Simulation summary

LDA on r²SCAN+rVV10 geometries predicts that a free-standing (101) slab of tetragonal (P42/nmc) HfO2 with 6 cation layers (indexed on a 3.6 × 3.6 × 5.2 Å cell, bare, doped with 1 Ce for Hf per 45 Å² cell, dopants in the second cation layer) (remark: not checked against measurements; the doped film is only metastable) has a solution energy (taking up fluorite CeO2 and giving off monoclinic HfO2) of 0.298 eV per Ce and a change on doping in the vacuum-level step (face near the dopants minus far face) of -0.01 eV.